Calculated properties

crystal & system & theory & Hirshfeld charge on the Mo in the first product [e] & C-H distance (new bond in the second product) [Å] & C-H Mayer bond order (new bond in the second product) & Hirshfeld charge on the C in the second product [e] \\
\hline
the gas-phase abstraction MoO2(acac)2 + CH3 → MoO2(CH3C(O)CHC(CH2)O)(acac) + CH4 & acac: acetylacetonate & ωB97X-D3(BJ) & 0.92 & 1.10 & 1.00 & -0.17 \\